Fe₂IrAl₃(110) surface (P4/mmm), 8.2 Å film by DFT (r2SCAN) (remark: doubtful) → E_surf 1.59 J m⁻²
Sc₂RuZn₂(110) surface (I4/mmm), 4.5 Å film by hybrid DFT (HSE06) (remark: doubtful) → density of states within about 0.2 eV of the Fermi energy 0.623 states/eV per atom
CuAl₅, slab cut parallel to the (110) plane, about 9 Å thick ({111} on the underlying cubic axes), with Ga for the outermost Al by HSEsol → computed band gap 0.00 eV
Sc₄Sb₂AsTe (P2/m), Ti_Sc (next to 2 As, 3 Sb and 1 Te), 1 in 16 by DFT (r2SCAN) → lattice parameter along the a axis 7.069 angstrom, lattice constant b 4.065 angstrom, c-axis lattice parameter 7.074 angstrom, average bond length at the dopant site (6 nearest neighbors) 2.852 angstrom, relative change in mean atomic volume -0.643 %
NiGa3 (P42/mnm) by DFT (r2SCAN) → computed band gap 0.00 eV
Sc₂Sb(101) surface (P4/nmm), 7.3 Å film by DFT (r2SCAN) → density of states within about 0.2 eV of the Fermi energy 0.945 states/eV per atom
Sc₄InGeC₂(112̄0) surface (P6̄m2), 4.9 Å film by DFT (r2SCAN) → E_surf 1.55 J m⁻²
Ti₅Ni₇ (P3̄m1), Cu_Ni (12-fold site), 1 in 21 by PET-OMat-S (machine-learned potential) → ΔE_sub 0.60 eV
Y₂Pd₄Sn(101̄1) surface (R3̄m), 11.6 Å film by DFT (r2SCAN) → E_vac − EF 3.31 eV
Pb₆SSe₃Te₂ (C2/m) by hybrid DFT (HSE06) → computed maximum gap around the Fermi energy 0.921 eV, computed energy gap between occupied and unoccupied states 0.921 eV
Ta₆W₅Al (Immm) by PET-OMat-S (machine-learned potential) → lowest zone-centre optic mode frequency (negative when imaginary) 98.91 1/cm
InGaAlAs₃ (P3m1) by PET-MAD-S 1.6 (machine-learned potential) → bulk modulus B0 62 GPa
Pt2CoAl3 (P4/mmm) by r²SCAN-L → computed band gap 0.00 eV
Ti₂NbRuAl₄ (Pmmm), W_Nb, 1 in 4 by DFT (r2SCAN) → density of states within about 0.4 eV of the Fermi energy 0.604 states/eV per atom
SrNi₂P₂(100) surface (I4/mmm), 7.8 Å film by HISS → computed band gap 0.00 eV; vs observed: bulk SrNi2P2 (phase not stated): band gap 0 eV (a metal, no gap)
Rb₃KAg₂Sb₂ (Pm), Sr_K, 1 in 4 by DFT (PBEsol) (remark: doubtful) → ΔE_sub 0.07 eV
CsBiO₂ (C2/c), neutral V_Bi, 32-atom cell by DFT (PBEsol) → total magnetic moment per cell 1 Bohr magnetons, maximum local spin moment 0.235 Bohr magnetons
Pd₂CuAl₃(112̄0) surface (P3̄m1), 6.4 Å film by DFT (LDA) → density of states within about 0.2 eV of the Fermi energy 0.392 states/eV per atom
Au₆Ag₅Cu(001) surface (Immm), 6.1 Å film by hybrid DFT (HSE06) → computed band gap 0.00 eV
ScAu₄ (C2/m), neutral V_Au, 30-atom cell, Sc-rich by MACE-MPA-0 (machine-learned potential) → E_f 0.19 eV
Ca₃MgO₄ (Cmmm) by vdW-DF-cx → Voigt–Reuss–Hill shear modulus 83.11 GPa, Hill-averaged Young's modulus 201.6 GPa, isotropic Poisson ratio (VRH) 0.213, polycrystalline longitudinal sound velocity 8.211 km/s, transverse sound velocity vt of the polycrystalline aggregate 4.958 km/s, θD from the mean sound velocity 697.6 K
TiTaNbIr (F4̄3m) by BLYP → density of states within about 0.2 eV of the Fermi energy 0.776 states/eV per atom, Fermi-surface average of vF 3.865 10⁵ m/s
Co₂Pt₂NiAl(010) surface (C2/m), 3.7 Å film by DFT (PBEsol) → magnetic moment 0.73 Bohr magnetons per atom
MnAl5 (P21/m), Pb substituting for Al (site 4 of 4), 1 in 30 by HISS → density of states within about 0.4 eV of the Fermi energy 0.304 states/eV per atom
Sr₂OTe(110) surface (Cmcm), 12.2 Å film by TASK → EA 0.60 eV
MoNiB₂, slab cut parallel to the (001) plane, about 13 Å thick (on the ordered crystal's own axes), with Pt for the outermost Ni by vdW-DF → density of states within about 0.2 eV of the Fermi energy 0.390 states/eV per atom
MgTe (Pmmn) by PET-OMat-S (machine-learned potential) → formation energy from the elements -0.82 eV per atom; vs observed: MgTe (phase not stated): formation enthalpy -50 kcal/mol (298 K)
ZnSnSb₂ (I4̄2d), Nb_Sn, 1 in 8 by DFT (r2SCAN) → average bond length at the dopant site (4 nearest neighbors) 2.730 angstrom, relative change in mean atomic volume -0.545 %
LaRhGe (I41md), (110) surface, 6.1 Å film by BEEF-vdW → E_vac − EF 2.73 eV
VCrFeSi(110) surface (F4̄3m), 4.0 Å film by DFT (PBEsol) (remark: doubtful) → E_surf 2.62 J m⁻²
HgGa₄P₄Se (Cm), Sn_P (site 1 of 4), 1 in 12 by hybrid DFT (HSE06) → computed maximum gap around the Fermi energy 0.989 eV, computed energy gap between occupied and unoccupied states 0.000 eV
ordered PdGe₀.₅Si₀.₅(110) surface (P4mm), 4.8 Å film by DFT (r2SCAN) → E_surf 0.72 J m⁻²